Calculated properties

r²SCAN+rVV10 predicts that a Cl atom (bonded to Ga of the surface) of the adsorbed product of the step HfCl4 → HfCl3* + Cl* on bare GaN(10-10) (coverage 1.01 per nm²) (remark: the product may have lower forms) has a bond length Cl-Ga (to the surface) of 2.19 Å and a height above the adsorbate-free surface's top heavy atom of 2.1 Å. r²SCAN+rVV10 gives a Cl atom (bonded to Ga, and to Si of the surface; one of 2 alike) of intact adsorbed GaCl3 on bare Si(100), with buckled dimers (p(2×2)) (coverage 0.85 per nm²) (remark: partly dissociated, with a bond stretched by over 18%; at best metastable, as a reacted form is lower) a bond length Cl-Ga of 2.59 Å, a bond length Cl-Si (to the surface) of 2.27 Å and a height above the adsorbate-free surface's top heavy atom of 1.4 Å. r²SCAN+rVV10 predicts that a Cl atom (bonded to Ga of the surface) of reacted Si2Cl6 (split into Cl5Si2 (on O and Zn) and Cl (on Ga)) on bare amorphous InGaZnO4 (coverage 0.86 per nm²) (remark: one small patch, and a learned potential made the glass; other products may be lower) has a bond length Cl-Ga (to the surface) of 2.14 Å and a height above the adsorbate-free surface's top heavy atom of 0.8 Å. r²SCAN+rVV10 predicts that a Cl atom (bonded to Ga) of intact adsorbed GaCl on pristine copper (111) substrate (adsorption density 1.14 nm⁻²) has a bond length Cl-Ga of 2.12 Å and a height above the adsorbate-free surface's top heavy atom of 4.0 Å.